{"formula": "rock-salt LaTe", "sg": "Fm-3m", "xc": "rSCAN", "density of states N(E) averaged over approximately EF ± 0.4 eV [states/eV per atom]": 0.677}
{"formula": "ordered Na0.75Li0.25S", "sg": "P-6m2", "xc": "SevenNet-l3i5 (machine-learned potential)", "heat of formation [eV per atom]": -0.8}
{"formula": "w-BN(11-20) slab", "case": "thickness t = 3.8 Å", "xc": "DFT (PBEsol)", "mean distance to the closest neighbouring atom [Å]": 1.458, "extent of the slab's atomic coordinates along the surface normal [Å]": 2.525, "closest atom–atom distance [Å]": 1.415}
{"formula": "L12 Fe3Pt", "sg": "Pm-3m", "case": "(111) surface, 4.2 Å film", "xc": "WC", "total magnetic moment per atom [μB/atom]": 2.2}
{"formula": "TeSe", "sg": "C2", "xc": "DFT-LDA", "volume per atom [Å³/atom]": 28}
{"formula": "HgZnSeTe", "sg": "R3m", "case": "Cu-for-Zn substitution, 1 of 7 replaced", "xc": "DFT (PBEsol)", "remark": "doubtful", "net spin magnetization integrated over the cell [Bohr magnetons]": 0.424, "maximum local spin moment [Bohr magnetons]": 0.072}
{"formula": "LiAlSi", "sg": "P4/nmm", "xc": "RPBE+D3", "computed energy gap [eV]": 0.0}
{"formula": "Al5InN6", "sg": "P31m", "xc": "DFT-LDA", "computed energy gap [eV]": 3.0}
{"formula": "Ta2W2Se5Te3", "sg": "P3m1", "case": "P substituting for Se (site 2 of 5), 1 in 15", "xc": "optB88-vdW", "remark": "doubtful", "density of states N(E) averaged over approximately EF ± 0.4 eV [states/eV per atom]": 0.438}
{"formula": "Zn2SnGeO6", "sg": "Ima2", "xc": "DFT (PBE)", "volume per atom [Å³/atom]": 16}
{"formula": "ordered Cd0.75Hg0.25Se", "sg": "P-43m", "xc": "PET-OMat-S (machine-learned potential)", "heat of formation [eV per atom]": -0.5}
{"formula": "ordered Sc0.6In0.4N", "sg": "C2/m", "case": "C-for-N substitution (site 1 of 3), 1 of 15 replaced", "xc": "r2SCAN meta-GGA", "length of lattice vector a [Å]": 10.66, "lattice parameter b [Å]": 3.258, "lattice parameter c [Å]": 7.942, "doped-site bond distance d_avg, averaged over the 6 nearest neighbours [Å]": 2.290, "relative change in mean atomic volume [%]": 0.821}